DFT results

r2SCAN+rVV10 gives a free-standing (112) film of 8 cation layers cut from tetragonal (P42/nmc) Hf0.5Zr0.5O2 (indexed on a 3.6 × 3.6 × 5.2 Å cell, Hf and Zr in alternate planes, with 1 HCl taken up on each face per 37 Å² cell) (remark: not checked against measurements; it may have no barrier to the lower form; sensitive to the arrangement of H; only metastable) a spacing between cation layers 7 and 8 (counted from the face with the higher vacuum level) of 1.684 Å.